{"formula": "SrSnS2", "sg": "R-3m", "xc": "vdW-DF2", "remark": "without LO-TO splitting", "highest-frequency Γ mode without LO–TO splitting [1/cm]": 231}
{"formula": "CdSSeTeZn2", "sg": "C2", "xc": "GGA-PBEsol", "remark": "without LO-TO splitting", "highest-frequency Γ mode without LO–TO splitting [1/cm]": 282}
{"formula": "Cl4CuLi3", "sg": "R3m", "xc": "DFT-LDA", "remark": "without LO-TO splitting", "highest-frequency Γ mode without LO–TO splitting [1/cm]": 459}
{"formula": "CuO3Sr2", "sg": "Immm", "case": "-2% uniaxial deformation along [001]", "xc": "PET-MAD-S 1.6 (machine-learned potential)", "remark": "without LO-TO splitting", "highest-frequency Γ mode without LO–TO splitting [1/cm]": 512}
{"formula": "Pt3Ti5", "sg": "P-4m2", "xc": "HSE", "remark": "without LO-TO splitting", "highest-frequency Γ mode without LO–TO splitting [1/cm]": 379}
{"formula": "GaSbSeTe2", "sg": "C2/m", "xc": "rVV10", "remark": "without LO-TO splitting", "highest-frequency Γ mode without LO–TO splitting [1/cm]": 231}
{"formula": "AlO4Ta", "sg": "P2/c", "xc": "PET-OMAD-S (machine-learned potential)", "remark": "without LO-TO splitting", "highest-frequency Γ mode without LO–TO splitting [1/cm]": 840}
{"formula": "Ga2N5Sc3", "sg": "R3m", "xc": "r²SCAN", "remark": "without LO-TO splitting", "highest-frequency Γ mode without LO–TO splitting [1/cm]": 719}
{"formula": "NiCo2Cd3", "sg": "P4/mmm", "case": "on the lattice of NiCo2Al3", "xc": "r²SCAN", "remark": "doubtful; without LO-TO splitting", "highest-frequency Γ mode without LO–TO splitting [1/cm]": 336}
{"formula": "RbTlBa2Br6", "sg": "R3", "xc": "PET-OMat-S (machine-learned potential)", "remark": "without LO-TO splitting", "highest-frequency Γ mode without LO–TO splitting [1/cm]": 125}
{"formula": "MgSeTe2Zn2", "sg": "P3m1", "xc": "PET-MAD-S 1.6 (machine-learned potential)", "remark": "without LO-TO splitting", "highest-frequency Γ mode without LO–TO splitting [1/cm]": 296}
{"formula": "Hf3Nb2Sc", "sg": "P-62m", "xc": "MACE-MPA-0 (machine-learned potential)", "remark": "without LO-TO splitting", "highest-frequency Γ mode without LO–TO splitting [1/cm]": 168}
{"formula": "TiVS2Te2", "sg": "P-6m2", "xc": "rVV10", "remark": "without LO-TO splitting", "highest-frequency Γ mode without LO–TO splitting [1/cm]": 344}
{"formula": "Cu5SeZn", "sg": "P4/mmm", "xc": "GGA-PBEsol", "remark": "without LO-TO splitting", "highest-frequency Γ mode without LO–TO splitting [1/cm]": 226}
{"formula": "Au4O3", "sg": "I41/amd", "xc": "r²SCAN", "remark": "without LO-TO splitting", "highest-frequency Γ mode without LO–TO splitting [1/cm]": 560}
{"formula": "CsLiMnTe2", "sg": "I-4m2", "xc": "HSEsol", "remark": "not the ground state; without LO-TO splitting", "highest-frequency Γ mode without LO–TO splitting [1/cm]": 319}
{"formula": "Cu2ZnI4", "sg": "P-42m", "xc": "HSE", "remark": "without LO-TO splitting", "highest-frequency Γ mode without LO–TO splitting [1/cm]": 170}
{"formula": "Cd2HgMgS4", "sg": "Pmm2", "xc": "GGA-PBEsol", "remark": "without LO-TO splitting", "highest-frequency Γ mode without LO–TO splitting [1/cm]": 339}
{"formula": "GeSi4Sn3", "sg": "P2", "xc": "HSE12s", "remark": "without LO-TO splitting", "highest-frequency Γ mode without LO–TO splitting [1/cm]": 435}
{"formula": "As2CaLaPd2", "sg": "P-3m1", "xc": "HSE", "remark": "without LO-TO splitting", "highest-frequency Γ mode without LO–TO splitting [1/cm]": 221}
{"formula": "ScBS3", "sg": "C2/m", "xc": "GGA-PBEsol", "remark": "without LO-TO splitting", "highest-frequency Γ mode without LO–TO splitting [1/cm]": 702}
{"formula": "AgGaSe3Zn", "sg": "Cm", "xc": "PET-MAD-S 1.6 (machine-learned potential)", "remark": "without LO-TO splitting", "highest-frequency Γ mode without LO–TO splitting [1/cm]": 258}
{"formula": "GaInSSe", "sg": "P6_3mc", "xc": "rVV10", "remark": "without LO-TO splitting", "highest-frequency Γ mode without LO–TO splitting [1/cm]": 287}
{"formula": "Gd2N", "sg": "R-3m", "xc": "MACE-MPA-0 (machine-learned potential)", "remark": "without LO-TO splitting", "highest-frequency Γ mode without LO–TO splitting [1/cm]": 306}